- intermetallic VMo (110) (space group Pm-3m), 6.4 Å thick film: r2SCAN meta-GGA surface energy 2.99 J/m2
- CaY8 (space group I4/mmm), (110) surface, 22.6 Å film: HSE06 hybrid DFT (remark: doubtful: it includes the strain energy of another functional's geometry) surface energy 1.04 J/m2
- aluminum antimonide (AlSb) (space group P42/mnm), (101) facet, 11.3 Å thick film: GGA-PBEsol surface energy 0.56 J/m2
- intermetallic RuNi2Cu (11-20) (space group R3m), 6.4 Å thick film: HSE06 hybrid DFT (remark: doubtful: it includes the strain energy of another functional's geometry) surface energy 1.70 J/m2
- intermetallic Mg3Pd4Al2 (11-20) (space group P-3m1), 8.7 Å thick film: HSE03 (remark: doubtful: it includes the strain energy of another functional's geometry) surface energy 1.17 J/m2
- hexagonal perovskite BaNiO3 (11-20), 8.4 Å thick film: MACE-MPA-0+D3(BJ) (machine-learned potential) surface energy 1.26 J/m2
- vanadium tungsten boride (V2WB6) (space group P6/mmm), (10-10) facet, 9.0 Å thick film: GGA-PBEsol surface energy 2.93 J/m2
- intermetallic Hf2Mn3Ga (10-10) (space group P63/mmc), 8.5 Å thick film: HSEsol (remark: doubtful: it includes the strain energy of another functional's geometry) surface energy -0.71 J/m2
- tungsten boride (W3B) (space group Cmcm), (010) facet, 4.6 Å thick film: r2SCAN meta-GGA surface energy 3.29 J/m2
- ScAlGe (space group I4/mmm), (001) surface, 13.7 Å film: DFT-LDA (remark: doubtful: it includes the strain energy of another functional's geometry) surface energy 1.06 J/m2
- Cs2SeF4Cl2 (101) (space group I4/m), 5.8 Å thick film: HISS+SOC (remark: doubtful: it includes the strain energy of another functional's geometry) surface energy 0.08 J/m2
- intermetallic SrAg5In (100) (space group I-4m2), 7.2 Å thick film: r²SCAN+D4 surface energy 0.98 J/m2